DFT results

SnGe2Sb2Te6 (Cm), bismuth-for-germanium substitution (site 1 of 2), 1 in every 6 substituted by rVV10 -> energy of substitution 0.18 eV
CaF2-type CoSi2, zinc-for-cobalt substitution, 1 in every 8 substituted by DFT-r2SCAN (remark: doubtful) -> energy of substitution 2.19 eV